Crystal	Case	Method	Remark	Mean length of the stretching bonds [Å]
amorphous SiO2 with 4.1 OH/nm²	band of the O-H stretch of hydrogen-bonded OH bonded to Si (the 2nd highest in wavenumber of 3 such; one mode per cell) at the reacting site before the step O-H* + SiMe3Cl → O-SiMe3* + HCl, simulation cell of 1.5 nm²	DFT-PBEsol	one small patch, and a learned potential made the glass	0.994